Simulation summary

crystal; space group; case; theory; remark; result
tetragonal (P42/nmc) ZrO2 with Ce on 12.5% of the cation sites, with the dopants filling adjacent cation planes in turn, normal to the polar phase's a axis; -; stress-free, Zr28Ce4O64 cell; DFT-r2SCAN; the same calculation in r2SCAN+rVV10 missed its lab check; energy relative to the polar o-phase (Pca2_1) 15.1 meV per formula unit
slab model of the orthorhombic Pca21 Hf0.5Zr0.5O2 (111) surface (free-standing, 4 cation layers); -; polar axis along c, alternating Hf and Zr planes, clean surfaces; LDA on r²SCAN+rVV10 geometries; "not checked against measurements; includes the effect of the field from its faces' net charge"; "slab energy in excess of the bulk crystal divided by the total area of both surfaces 1.563 J/m²; energy with respect to the bulk monoclinic (P21/c) phase 596.7 meV per cation"
the gas-phase dissociation Ir(EtCp)(C2H4) → Ir(C2H4) + EtCp; -; -; PBE0-D3(BJ)//ωB97X-D3(BJ); not checked against measurements; bond dissociation energy at 0 K 3.97 eV
a-Al2O3 (7.2 OH/nm²); -; "C atom (in CH3O3S; bonded to 3 H and S) of reacted MeSO3H (split into CH3O3S (on Al) and H (on O)), at a coverage of 0.90/nm²"; HSE06 ΔSCF on r²SCAN+rVV10 geometries; "not checked against measurements; one small patch, and a learned potential made the glass; the surface is metastable, as it has a lower form; other products may be lower"; C 1s binding energy shift with respect to C bound to 3 H and one S in gaseous methanesulfonic acid -0.74 eV
amorphous In-Ga-Zn oxide (In:Ga:Zn = 3:1:2); -; "Ga atom (bonded to 4 O; 3.95 Å from the defect) at an O vacancy (charge +2; the missing O was bonded to 3 In; nearest metals In at 2.1 Å, In at 2.2 Å, In at 2.6 Å, In at 2.7 Å and Zn at 3.6 Å)"; LAK on r²SCAN geometries; "such values missed their lab check; a learned potential made the glass"; NQCC C_Q for Ga-71 -18.1 MHz
Na3B20; Cmmm; r2SCAN structure, axes c < a < b; r²SCAN + Boltzmann transport with a constant relaxation time; "this method missed its lab check on Hall coefficients for a constant mean free path; a component's sign depends on the scattering that is assumed; so anisotropic that a polycrystal's value can lie far from the mean"; "initial slope dρ_H/dB of the ordinary Hall resistivity for B ∥ a at 295 K (negative if electron-like) 23.5 ×10⁻¹⁰ m³/C; ordinary low-field Hall coefficient RH for B ∥ b at 295 K (negative for electrons) 5.31 ×10⁻¹⁰ m³/C; ordinary Hall resistivity per unit field ρH/B at 295 K for weak B along c (negative for electron-like conduction) 12.0 ×10⁻¹⁰ m³/C; low-field ordinary Hall constant at 295 K, averaged over field directions (positive if hole-like) 13.6 ×10⁻¹⁰ m³/C"
S at the Rh(111)/TiN(111) coincidence interface with N-terminated TiN; -; substituting for Rh 0.9 Å from the interface plane, one solute atom per 1.00 nm², matched at 16:13 surface cells, rotated by 13.9°, TiN strained by -0.4% and -0.4%; DFT-r2SCAN; "not checked against measurements; an idealized interface, with no sites tried inside the TiN"; segregation energy relative to a substitutional site in bulk Rh (negative = favorable segregation) -0.47 eV
isolated Mn adatom on Al(111); -; -; RPBE; the same calculation in r2SCAN+rVV10 missed its lab check on barriers; hopping diffusion barrier E_hop along the lowest-barrier direction 0.034 eV